Computed values

Compound & Symmetry & Theory & Remark & Result \\
\hline
monoclinic C3Ti2V2 & C2/m & DFT (r2SCAN) & - & elongation of the equilibrium crystal shape 1.04; Wulff shape flatness 1.04; relative area of the most exposed facet family in the Wulff construction 64 %; area-weighted mean surface energy from the Wulff construction 2.23 J/m^2; E_f of a 5 nm nanoparticle -0.601 eV atom⁻¹; equilibrium morphology sphericity 0.83 \\
orthorhombic In3O2Sr7 & Cmmm & DFT (r2SCAN) & - & elongation of the equilibrium crystal shape 1.04; Wulff shape flatness 1.08; relative area of the most exposed facet family in the Wulff construction 22 %; area-weighted mean surface energy from the Wulff construction 0.64 J/m^2; E_f of a 5 nm nanoparticle -1.162 eV atom⁻¹; equilibrium morphology sphericity 0.94 \\
tetragonal AcLiN & P4/nmm & DFT (r2SCAN) & - & elongation of the equilibrium crystal shape 1.02; Wulff shape flatness 1; relative area of the most exposed facet family in the Wulff construction 28 %; area-weighted mean surface energy from the Wulff construction 0.53 J/m^2; E_f of a 5 nm nanoparticle -0.791 eV atom⁻¹; equilibrium morphology sphericity 0.90 \\
monoclinic Se3Ta & P2_1/m & r2SCAN+rVV10 & - & elongation of the equilibrium crystal shape 2.76; Wulff shape flatness 1.662; relative area of the most exposed facet family in the Wulff construction 36 %; area-weighted mean surface energy from the Wulff construction 0.34 J/m^2; E_f of a 5 nm nanoparticle -0.687 eV atom⁻¹; equilibrium morphology sphericity 0.74 \\
monoclinic Mo2P3 & C2/m & DFT (r2SCAN) & - & elongation of the equilibrium crystal shape 1.09; Wulff shape flatness 1.216; relative area of the most exposed facet family in the Wulff construction 33 %; area-weighted mean surface energy from the Wulff construction 1.40 J/m^2; E_f of a 5 nm nanoparticle -0.356 eV atom⁻¹; equilibrium morphology sphericity 0.90 \\
monoclinic C2Hf2Ti & C2/m & r2SCAN+rVV10 & - & elongation of the equilibrium crystal shape 1.1; Wulff shape flatness 1.002; relative area of the most exposed facet family in the Wulff construction 33 %; area-weighted mean surface energy from the Wulff construction 2.30 J/m^2; E_f of a 5 nm nanoparticle -0.613 eV atom⁻¹; equilibrium morphology sphericity 0.86 \\
orthorhombic MgTi & Cmme & DFT (r2SCAN) & - & elongation of the equilibrium crystal shape 1; Wulff shape flatness 1.263; relative area of the most exposed facet family in the Wulff construction 26 %; area-weighted mean surface energy from the Wulff construction 1.36 J/m^2; E_f of a 5 nm nanoparticle 0.241 eV atom⁻¹; equilibrium morphology sphericity 0.93 \\
tetragonal CN4Sc5 & I4/m & DFT (r2SCAN) & - & elongation of the equilibrium crystal shape 1.05; Wulff shape flatness 1; area-weighted mean surface energy from the Wulff construction 1.363 J/m^2; E_f of a 5 nm nanoparticle -1.615 eV atom⁻¹; equilibrium morphology sphericity 0.81 \\
NiIrO4 & Cmmm & DFT (r2SCAN) & - & elongation of the equilibrium crystal shape 1.09; Wulff shape flatness 1.73; relative area of the most exposed facet family in the Wulff construction 41 %; area-weighted mean surface energy from the Wulff construction 1.19 J/m^2; E_f of a 5 nm nanoparticle -0.854 eV atom⁻¹ \\
Zr3GeC & Cmcm & DFT (r2SCAN) & - & elongation of the equilibrium crystal shape 1.06; Wulff shape flatness 1.17; relative area of the most exposed facet family in the Wulff construction 39 %; area-weighted mean surface energy from the Wulff construction 1.921 J/m^2; E_f of a 5 nm nanoparticle -0.635 eV atom⁻¹; equilibrium morphology sphericity 0.93 \\
tetragonal LaO4V & I4_1/a & DFT (r2SCAN) & - & elongation of the equilibrium crystal shape 1; Wulff shape flatness 1.2; relative area of the most exposed facet family in the Wulff construction 46 %; area-weighted mean surface energy from the Wulff construction 0.84 J/m^2; E_f of a 5 nm nanoparticle -3.178 eV atom⁻¹; equilibrium morphology sphericity 0.936 \\
tetragonal MnSn2 & I4/mcm & DFT (r2SCAN) & - & elongation of the equilibrium crystal shape 1; Wulff shape flatness 1.01; area-weighted mean surface energy from the Wulff construction 0.72 J/m^2; E_f of a 5 nm nanoparticle 0.134 eV atom⁻¹; equilibrium morphology sphericity 0.95 \\
tetragonal MgPd5Te & P4/mmm & DFT (r2SCAN) & - & elongation of the equilibrium crystal shape 1; Wulff shape flatness 1.174; area-weighted mean surface energy from the Wulff construction 1.16 J/m^2; E_f of a 5 nm nanoparticle -0.307 eV atom⁻¹; equilibrium morphology sphericity 0.94 \\
BiGa2Se4 & P4/nnc & r2SCAN+rVV10 & - & elongation of the equilibrium crystal shape 1.691; Wulff shape flatness 1; relative area of the most exposed facet family in the Wulff construction 34 %; area-weighted mean surface energy from the Wulff construction 0.45 J/m^2; E_f of a 5 nm nanoparticle -0.532 eV atom⁻¹; equilibrium morphology sphericity 0.92 \\
ZnMoO4 & P2/c & r2SCAN+U & - & elongation of the equilibrium crystal shape 1.24; Wulff shape flatness 1.44; relative area of the most exposed facet family in the Wulff construction 27 %; area-weighted mean surface energy from the Wulff construction 0.57 J/m^2; E_f of a 5 nm nanoparticle -1.843 eV atom⁻¹; equilibrium morphology sphericity 0.885 \\
MgInGaTe4 & I-4 & r2SCAN+rVV10 & - & elongation of the equilibrium crystal shape 1.06; Wulff shape flatness 1; relative area of the most exposed facet family in the Wulff construction 35 %; area-weighted mean surface energy from the Wulff construction 0.51 J/m^2; E_f of a 5 nm nanoparticle -0.457 eV atom⁻¹; equilibrium morphology sphericity 0.959 \\
MnFe14Ge & Cmmm & DFT (r2SCAN) & - & elongation of the equilibrium crystal shape 1.014; Wulff shape flatness 1.05; relative area of the most exposed facet family in the Wulff construction 20 %; area-weighted mean surface energy from the Wulff construction 2.28 J/m^2; E_f of a 5 nm nanoparticle 0.210 eV atom⁻¹; equilibrium morphology sphericity 0.97 \\
orthorhombic Ba2O3Pt & Immm & r2SCAN+rVV10 & - & elongation of the equilibrium crystal shape 1.12; Wulff shape flatness 1.28; relative area of the most exposed facet family in the Wulff construction 36 %; area-weighted mean surface energy from the Wulff construction 0.88 J/m^2; E_f of a 5 nm nanoparticle -2.115 eV atom⁻¹; equilibrium morphology sphericity 0.878 \\
Sc2Mg2Zr & I4/mmm & DFT (r2SCAN) & - & elongation of the equilibrium crystal shape 1; Wulff shape flatness 1.4; relative area of the most exposed facet family in the Wulff construction 32.5 %; area-weighted mean surface energy from the Wulff construction 1.10 J/m^2; E_f of a 5 nm nanoparticle 0.169 eV atom⁻¹; equilibrium morphology sphericity 0.91 \\
Cr3S4-type FeS4Ti2 & C2/m & DFT (r2SCAN) & with most of the surface rearranged & elongation of the equilibrium crystal shape 1.08; Wulff shape flatness 1.16; relative area of the most exposed facet family in the Wulff construction 53.8 %; area-weighted mean surface energy from the Wulff construction 0.52 J/m^2; E_f of a 5 nm nanoparticle -1.251 eV atom⁻¹; equilibrium morphology sphericity 0.84 \\
tetragonal ScSnTi & P4/nmm & DFT (r2SCAN) & - & elongation of the equilibrium crystal shape 1; Wulff shape flatness 1.492; area-weighted mean surface energy from the Wulff construction 1.11 J/m^2; E_f of a 5 nm nanoparticle -0.380 eV atom⁻¹; equilibrium morphology sphericity 0.87 \\
Sc7SbS5 & Cmcm & r2SCAN+rVV10 & - & elongation of the equilibrium crystal shape 1.26; Wulff shape flatness 1.056; relative area of the most exposed facet family in the Wulff construction 55 %; area-weighted mean surface energy from the Wulff construction 1.03 J/m^2; E_f of a 5 nm nanoparticle -1.693 eV atom⁻¹; equilibrium morphology sphericity 0.87 \\
orthorhombic H3RhSm & Cmcm & DFT (r2SCAN) & with most of the surface rearranged & elongation of the equilibrium crystal shape 1.04; Wulff shape flatness 1.389; relative area of the most exposed facet family in the Wulff construction 38 %; area-weighted mean surface energy from the Wulff construction 0.88 J/m^2; E_f of a 5 nm nanoparticle -0.597 eV atom⁻¹; equilibrium morphology sphericity 0.87 \\
rhombohedral F6MgSn & R-3 & DFT (r2SCAN) & - & elongation of the equilibrium crystal shape 1.08; Wulff shape flatness 1; relative area of the most exposed facet family in the Wulff construction 100 %; area-weighted mean surface energy from the Wulff construction 0.48 J/m^2; E_f of a 5 nm nanoparticle -3.112 eV atom⁻¹; equilibrium morphology sphericity 0.80 \\
tetragonal SbZr2 & I4/mmm & DFT (r2SCAN) & - & elongation of the equilibrium crystal shape 1; Wulff shape flatness 1; relative area of the most exposed facet family in the Wulff construction 60 %; area-weighted mean surface energy from the Wulff construction 1.33 J/m^2; E_f of a 5 nm nanoparticle -0.498 eV atom⁻¹; equilibrium morphology sphericity 0.92 \\
monoclinic CaO6V2 & C2/m & DFT (r2SCAN) & - & elongation of the equilibrium crystal shape 1.09; Wulff shape flatness 1.194; relative area of the most exposed facet family in the Wulff construction 24 %; area-weighted mean surface energy from the Wulff construction 0.65 J/m^2; E_f of a 5 nm nanoparticle -2.744 eV atom⁻¹; equilibrium morphology sphericity 0.92 \\
trigonal CNTi6 & P-31c & DFT (r2SCAN) & - & elongation of the equilibrium crystal shape 1.02; Wulff shape flatness 1; relative area of the most exposed facet family in the Wulff construction 36 %; area-weighted mean surface energy from the Wulff construction 2.30 J/m^2; E_f of a 5 nm nanoparticle -0.519 eV atom⁻¹; equilibrium morphology sphericity 0.95 \\
chalcopyrite As2SiZn & I-42d & r2SCAN+rVV10 & - & elongation of the equilibrium crystal shape 1.02; Wulff shape flatness 1; relative area of the most exposed facet family in the Wulff construction 44 %; area-weighted mean surface energy from the Wulff construction 0.96 J/m^2; E_f of a 5 nm nanoparticle -0.105 eV atom⁻¹; equilibrium morphology sphericity 0.942 \\
rock-salt TiN & Fm-3m & DFT (r2SCAN) & - & elongation of the equilibrium crystal shape 1; Wulff shape flatness 1; area-weighted mean surface energy from the Wulff construction 1.52 J/m^2; E_f of a 5 nm nanoparticle -1.809 eV atom⁻¹ \\
Y4InS2 & Cmcm & DFT (r2SCAN) & - & elongation of the equilibrium crystal shape 1.13; Wulff shape flatness 1; relative area of the most exposed facet family in the Wulff construction 50 %; area-weighted mean surface energy from the Wulff construction 0.961 J/m^2; E_f of a 5 nm nanoparticle -1.331 eV atom⁻¹; equilibrium morphology sphericity 0.90 \\
tetragonal Cu4Te4Ti & I-42m & r2SCAN+rVV10 & with most of the surface rearranged & elongation of the equilibrium crystal shape 1; Wulff shape flatness 1; relative area of the most exposed facet family in the Wulff construction 43 %; area-weighted mean surface energy from the Wulff construction 0.61 J/m^2; E_f of a 5 nm nanoparticle -0.216 eV atom⁻¹; equilibrium morphology sphericity 0.95 \\
trigonal N3Sc2Zr & P-3m1 & DFT (r2SCAN) & - & elongation of the equilibrium crystal shape 1; Wulff shape flatness 1; relative area of the most exposed facet family in the Wulff construction 100 %; area-weighted mean surface energy from the Wulff construction 1.47 J/m^2; E_f of a 5 nm nanoparticle -1.976 eV atom⁻¹; equilibrium morphology sphericity 0.81 \\